compound; system; functional; remark; result
amorphous SiO2; reaction Si-O + H2 → Si-H + H-O of one molecule with one Si-O bond, at one 1.63 Å bond picked as typical, with the attacked Si bonded to 4 O, and the leaving O to 2 Si at an angle of 128° to the bond; r2SCAN+rVV10; "barely checked against measurements; a learned potential made the glass; probably about 0.2 eV too low, to judge by coupled cluster on molecules"; "barrier height ΔE‡ relative to the infinitely separated molecule and glass 2.51 eV; activation energy relative to the molecule's lowest-energy state next to the bond 2.65 eV"
amorphous Si3N4 surface with 4.3 NH2 nm⁻² and 4.3 NH nm⁻²; "reaction [C2H3O2]* + Hf(NMe2)4 → NMe2* + [C2H3O2]Hf(NMe2)3 (Hf(NMe2)4 = tetrakis(dimethylamido)hafnium) at a full inhibitor layer of acetic acid (bound by AcOH + NH2* → C2H3O2* + NH3; 4.3 per nm²), less one molecule per cell,, 1.16 nm² cell"; HSE06-D3(BJ)//r2SCAN+rVV10; "not checked against measurements; from a constrained structure, not a true saddle; its edge-sharing tetrahedra may be unusually reactive; one patch of a glass that a learned potential made; the slab has a lower form"; "transition-state energy referenced to the reactants at infinite separation 0.46 eV; activation barrier from the adsorbed state 1.53 eV"
bare W(110) surface; "reaction MoCl5 → MoCl4* + Cl* at a full inhibitor layer of dichlorodimethylsilane (bound by SiMe2Cl2 → SiC2H6* + 2 Cl*; 2.0 per nm²), 1.48 nm² cell"; r2SCAN+rVV10; "not checked against measurements; an unconfirmed saddle; the inhibitors move aside, over an unknown barrier"; "transition-state energy referenced to the reactants at infinite separation -3.47 eV; inhibitor-induced shift in transition-state energy (inhibited minus uninhibited surface, each at its best site) 3.29 eV"
bare Ru(0001) surface; "reaction HfCp(NMe2)3 → C11H22HfN3* + H* (by C-H scission; HfCp(NMe2)3 = (cyclopentadienyl)tris(dimethylamido)hafnium) at a full inhibitor layer of butylphosphonic acid (bound by BuPO3H2 → PC4H10O3* + ½ H2; 5.7 per nm²), less one molecule per cell,, 1.57 nm² cell"; rev-vdW-DF2//r2SCAN+rVV10; "not checked against measurements; from a constrained structure, not a true saddle; the reference layer relaxed to a lower form"; "transition-state energy referenced to the reactants at infinite separation 4.85 eV; activation barrier from the adsorbed state 5.41 eV; inhibitor-induced shift in transition-state energy (inhibited minus uninhibited surface, each at its best site) 7.18 eV"